Calculated properties

Calculations on tetragonal In<sub>2</sub>GaF<sub>5</sub> (I4mm, No. 107) (-1% axial strain in the [110] direction) with GW (G₀W₀@r2SCAN) yield a theoretical smallest direct gap of 4.973 eV.
Calculations on Mg2LaPtGa (I4mm) with GGA-PBEsol yield a lattice constant a of 4.188 Å, a lattice constant c of 12.32 Å, a density of 6.955 g/cm³ and a mean distance to the nearest neighbour of 2.748 Å.
With r²SCAN, we obtain for trigonal Cd<sub>6</sub>Zn<sub>2</sub>Se<sub>5</sub>Te<sub>3</sub> (P3m1, No. 156) a mean electron mass of 0.10 m_e.
With r²SCAN, we obtain for hexagonal Mo<sub>4</sub>SnPN<sub>2</sub> (P-6m2, No. 187) (in the Ti<sub>4</sub>SnPN<sub>2</sub> lattice) a mean distance to the nearest neighbour of 2.243 Å and a mean distance from the Mo site to its 3 nearest neighbours of 2.115 Å.
With GGA-PBEsol, we obtain for orthorhombic GaAl<sub>2</sub>P<sub>3</sub> (Imm2, No. 44) (ε<sub>biax</sub> = +2% in the (001) plane) a lattice constant a of 3.939 Å, a lattice constant b of 11.82 Å, a lattice constant c of 5.348 Å, a density of 2.890 g/cm³, a mean distance to the nearest neighbour of 2.379 Å and a shortest distance from Al to its first shell of neighbours of 2.380 Å.
With optPBE-vdW, we obtain for tetragonal LaNi<sub>2</sub>Ga<sub>2</sub> (I4/mmm, No. 139) a density of states within about 0.2 eV of the Fermi level of 0.903 states/eV per atom.
Calculations on trigonal SrMoF<sub>6</sub> (P312, No. 149) with r²SCAN yield a lattice constant a of 5.391 Å, a lattice constant c of 5.355 Å, a density of 3.666 g/cm³ and a mean distance to the nearest neighbour of 2.019 Å.
With rev-vdW-DF2, we obtain for rhombohedral MgGeN<sub>2</sub> (magnesium germanium nitride) (R3m, No. 160) (-0.5% axial strain in the [0001] direction) an energy relative to the unstrained cell of 0.292 meV/atom and a uniaxial stress, positive in tension of -1.415 GPa.